Simulation summary

crystal & method & remark & log10 of the high-pressure-limit rate constant (cm³ molecule⁻¹ s⁻¹) at 100 °C & log10 of the high-pressure-limit rate constant (cm³ molecule⁻¹ s⁻¹) at 200 °C & log10 of the high-pressure-limit rate constant (cm³ molecule⁻¹ s⁻¹) at 300 °C & log10 of the high-pressure-limit rate constant (cm³ molecule⁻¹ s⁻¹) at 400 °C \\
\hline
the gas-phase ligand exchange MoCl5 + BH3 → MoHCl4 + BH2Cl & transition-state theory with Eckart tunneling on CCSD(T)//ωB97X-D3(BJ) & not checked against measurements; in ωB97M-V at 300 °C it's limited by collisions, so only an upper bound; overstated, as the saddle lies below the reactants; its basis overbinds saddles with such heavy atoms, so the barrier is probably too low & -9.2 & -9.2 & -9.4 & -9.8 \\